DFT results

compound & space group & system & functional & remark & result \\
\hline
ZrO$_{2}$ in the polar orthorhombic Pca2_1 structure with Ge replacing 6.25% of the cations, the dopants filling adjacent (001) cation planes of the polar phase in turn & - & Zr$_{30}$Ge$_{2}$O$_{64}$ supercell, zero stress & PBEsol & not checked against measurements & mean optical permittivity 5.46 \\
fcc Cu(111)/Ta-terminated NaCl-type TaN(111) (7 atomic layers)/fcc Cu(111) stack & - & stacking sequence from the bottom, 13:9:13 surface-cell match, coherency strain at most 1.5%, relative azimuthal rotation of close-packed rows between neighbours 14° then 14°, untwinned leads of identical orientation & PBEsol + Landauer transport & the same calculation in r2SCAN missed its lab check on sharp joins of pure metals; an idealized interface & specific resistance 2.08 fΩ m²; mean electron reflection probability 69.8 %; Landauer conductance per area 0.3361 ×10¹⁵ S/m² \\
alpha-quartz SiO2 & P3221 & Pb on Si's site, in its lowest form at each charge & HSE06 & not checked against measurements & change in formation energy at a hydrostatic volume change of -1.5% (charge 0) 46 meV; change in formation energy at a hydrostatic volume change of +1.5% (charge 0) -40 meV; change in formation energy at -2% biaxial strain in the (001) plane (charge 0) 114 meV; change in formation energy at +2% biaxial strain in the (001) plane (charge 0) -108 meV; change in formation energy at -1% strain under uniaxial stress along [100] in the most favourable orientation (charge 0) -8 meV; change in formation energy at +1% strain under uniaxial stress along [100] in the most favourable orientation (charge 0) -45 meV \\
aqueous cleavage of the Si-Si bond of Si(AsH2)(SiH3)(OH)-SiH3 (a cluster model of silicon with arsenic) by F⁻ & - & 3 additional explicit water molecules, 1 M etchant, associative mechanism & ωB97M-V/C-PCM//B3LYP-D4 & this method missed its lab check & Gibbs energy of the reactant complex relative to the separated reactants (25 °C) 24.1 kJ/mol; Gibbs energy of the first transition state relative to the separated reactants (Si-F forms, 25 °C) 33.2 kJ/mol; Gibbs energy of the intermediate relative to the separated reactants (adduct, 25 °C) 17.1 kJ/mol; Gibbs energy of the second transition state relative to the separated reactants (Si-Si breaks and H transfer, 25 °C) 57.8 kJ/mol; Gibbs energy of the product complex relative to the separated reactants (25 °C) -65.1 kJ/mol \\
4-layer stack of BN in Ab Ca Ac Cb stacking & - & sites labeled bottom to top, uppercase for anions and lowercase for cations & rev-vdW-DF2 & not checked against measurements & mean electrostatic potential at layer 2's atoms minus layer 1's (from the bottom) -105.1 mV; mean electrostatic potential at layer 3's atoms minus layer 2's (from the bottom) 0.0 mV; mean electrostatic potential at layer 4's atoms minus layer 3's (from the bottom) 105.1 mV \\
rock-salt-structured MgO with Mg-site Be substitution (2 in 16 f.u.) & - & one quasi-random arrangement, film strained +1% biaxially in the (111) plane, P1 structure & r2SCAN+rVV10 & not checked against measurements & strain energy relative to the stress-free cell 4.0 meV per formula unit; mean in-plane stress (positive if tensile) 3.5 GPa \\
Σ33 (225)[1-10] symmetric tilt grain boundary in fcc Ir & - & - & r2SCAN + Landauer transport & this method missed its lab check; may not be converged & specific resistance 0.592 fΩ m²; mean electron reflection probability 54.5 %; Landauer conductance per area 0.9210 ×10¹⁵ S/m² \\
gas-phase oxidative addition MoCp2 + CH3OH → MoH(CH3O)Cp2 & - & - & transition-state theory with Eckart tunneling on ωB97M-V//ωB97X-D3(BJ) & this method missed its lab check on rates; needs a change of spin, so may be far slower; may be far slower at low pressure & log10 of the rate constant in cm³ molecule⁻¹ s⁻¹ (100 °C, singlet path, high-pressure limit) -23.4; log10 of the rate constant in cm³ molecule⁻¹ s⁻¹ (200 °C, singlet path, high-pressure limit) -21.8; log10 of the rate constant in cm³ molecule⁻¹ s⁻¹ (300 °C, singlet path, high-pressure limit) -20.6; log10 of the rate constant in cm³ molecule⁻¹ s⁻¹ (400 °C, singlet path, high-pressure limit) -19.7 \\